DFT results

Al5BaSnSr4 (space group #187)
functional: DFT-r2SCAN
bare conduction-electron plasma energy E_p: 2.52 eV
minimum Drude plasma frequency over polarization directions: 2.42 eV
lowest plasmon energy: 11.05 eV
opaque-surface solar absorptance α_sol: 48 %
daylight transmittance of a 10 nm film: 23 %
width of the photon-energy range with hyperbolic dispersion: 0.00 eV

Rh5SnP (space group P4/mmm)
functional: DFT-r2SCAN
bare conduction-electron plasma energy E_p: 4.30 eV
minimum Drude plasma frequency over polarization directions: 4.11 eV
lowest plasmon energy: 21.07 eV
opaque-surface solar absorptance α_sol: 37 %
daylight transmittance of a 10 nm film: 17 %
width of the photon-energy range with hyperbolic dispersion: 0.00 eV

FeGaMnZn (space group #119)
functional: DFT-r2SCAN
bare conduction-electron plasma energy E_p: 5.66 eV
minimum Drude plasma frequency over polarization directions: 5.26 eV
lowest plasmon energy: 16.07 eV
plasmonic quality factor −ε_1/ε_2 at 633 nm: 0.05
opaque-surface solar absorptance α_sol: 41 %
daylight transmittance of a 10 nm film: 27 %

Ba2Ga5Ir2 (space group #123)
functional: DFT-r2SCAN
bare conduction-electron plasma energy E_p: 2.71 eV
minimum Drude plasma frequency over polarization directions: 1.64 eV
lowest plasmon energy: 0.83 eV
energy width of the transparent range above the plasmon: 0.00 eV
opaque-surface solar absorptance α_sol: 61 %
daylight transmittance of a 10 nm film: 34 %

CuErPb (space group #186)
functional: DFT-r2SCAN
bare conduction-electron plasma energy E_p: 2.14 eV
minimum Drude plasma frequency over polarization directions: 1.45 eV
lowest plasmon energy: 13.45 eV
opaque-surface solar absorptance α_sol: 49 %
daylight transmittance of a 10 nm film: 15 %
width of the photon-energy range with hyperbolic dispersion: 0.00 eV

La3Ni8Zn3 (space group Immm)
functional: DFT-r2SCAN
bare conduction-electron plasma energy E_p: 2.83 eV
minimum Drude plasma frequency over polarization directions: 2.22 eV
lowest plasmon energy: 11.99 eV
plasmonic quality factor −ε_1/ε_2 at 633 nm: 0.04
opaque-surface solar absorptance α_sol: 41 %
daylight transmittance of a 10 nm film: 22 %

LaMgCu2 (space group R-3m)
functional: DFT-r2SCAN
bare conduction-electron plasma energy E_p: 4.89 eV
minimum Drude plasma frequency over polarization directions: 3.18 eV
lowest plasmon energy: 11.64 eV
plasmonic quality factor −ε_1/ε_2 at 633 nm: 0.40
opaque-surface solar absorptance α_sol: 38 %
daylight transmittance of a 10 nm film: 33 %

CsPdH2 (space group Cmcm)
functional: DFT-r2SCAN
bare conduction-electron plasma energy E_p: 2.57 eV
minimum Drude plasma frequency over polarization directions: 0.51 eV
lowest plasmon energy: 1.88 eV
interband threshold energy E_ib: 1.97 eV
energy width of the transparent range above the plasmon: 0.08 eV
opaque-surface solar absorptance α_sol: 72 %

Nb2ScSi2 (space group #127)
functional: DFT-r2SCAN
bare conduction-electron plasma energy E_p: 3.44 eV
minimum Drude plasma frequency over polarization directions: 1.80 eV
lowest plasmon energy: 18.76 eV
opaque-surface solar absorptance α_sol: 47 %
daylight transmittance of a 10 nm film: 19 %
width of the photon-energy range with hyperbolic dispersion: 0.25 eV

Y4RhSb (space group P21/m)
functional: DFT-r2SCAN
bare conduction-electron plasma energy E_p: 1.83 eV
minimum Drude plasma frequency over polarization directions: 1.46 eV
lowest plasmon energy: 13.26 eV
opaque-surface solar absorptance α_sol: 50 %
daylight transmittance of a 10 nm film: 35 %
width of the photon-energy range with hyperbolic dispersion: 0.00 eV

BEuRu (space group #129)
functional: r2SCAN+rVV10
bare conduction-electron plasma energy E_p: 2.82 eV
minimum Drude plasma frequency over polarization directions: 1.10 eV
lowest plasmon energy: 13.05 eV
opaque-surface solar absorptance α_sol: 59 %
daylight transmittance of a 10 nm film: 48 %
width of the photon-energy range with hyperbolic dispersion: 0.00 eV

Mg3Pt12In (space group P4/mmm)
functional: DFT-r2SCAN
bare conduction-electron plasma energy E_p: 5.08 eV
minimum Drude plasma frequency over polarization directions: 4.36 eV
lowest plasmon energy: 19.74 eV
plasmonic quality factor −ε_1/ε_2 at 633 nm: 0.08
opaque-surface solar absorptance α_sol: 32 %
daylight transmittance of a 10 nm film: 14 %